We ran RPBE ΔSCF on r2SCAN+rVV10 geometries on a Sb atom (bonded to 3 I) of gaseous antimony triiodide (SbI3) (free molecule) (remark: its lab check passed, but lacked some of these elements; its calibration, in a metal, may not carry over) and found that its Sb 3d5/2 ionization potential (IP, relative to vacuum, aligned to one experimental line) is 536.40 eV.